Computed values

- TiN(100) (bare) versus OH-terminated a-SiO2 at 4.1 per nm², initial uptake of bis(ethylbenzene)molybdenum with no inhibitor, 10 Pa precursor partial pressure: transition-state theory on rev-vdW-DF2//r2SCAN+rVV10 (no better than guessing on published processes) (remark: this method missed its lab check on sticking probabilities; first steps on ideal surfaces, not a film's selectivity; one patch of a glass that a learned potential made; the limits are for a further step that takes 1 s or no time; the slab has a lower form; this approach missed its lab check on selectivity; uptake on SiO2 is rough; uptake on TiN(100) may be too high) lower-bound estimate of the decadic logarithm of the uptake-rate ratio of TiN(100) to SiO2 at 150 °C -0.6, lower-bound estimate of the decadic logarithm of the uptake-rate ratio of TiN(100) to SiO2 at 250 °C -0.5, lower-bound estimate of the decadic logarithm of the uptake-rate ratio of TiN(100) to SiO2 at 350 °C -0.4, log10 of the TiN(100)/SiO2 uptake rate ratio, upper limit, at 150 °C 1.8, log10 of the TiN(100)/SiO2 uptake rate ratio, upper limit, at 250 °C 4.1, log10 of the TiN(100)/SiO2 uptake rate ratio, upper limit, at 350 °C 5.7